Simulation summary

According to B3LYP, Ca3YAlTi3O12 (Pc) has a calculated SOC-corrected band gap of 4.68 eV, a crystal density of 4.28 g/cm3 and an E_compound − E_competing phases of 35 meV atom⁻¹. According to r²SCAN+U+rVV10, Cs2NaLuAl2V8Si14O46 (P1) has a calculated SOC-corrected band gap of 0.72 eV. At the HSE06 level, Hg2W9O27 (Cm) shows a calculated SOC-corrected band gap of 0.71 eV, a crystal density of 7.56 g/cm3 and an E_compound − E_competing phases of 32 meV atom⁻¹. At the HSE06 level, Na15CaIn4O9F11 (Pm) shows a calculated SOC-corrected band gap of 1.91 eV.